DFT results

hybrid DFT (HSE06) run on Cs₂Rb₂Li₂BiSb in No. 6 (remark: doubtful: it includes the strain energy of another functional's geometry) finished: energy of mixing from CsRbLiSb and CsRbLiBi in the P21/m structure = 0.264 meV/atom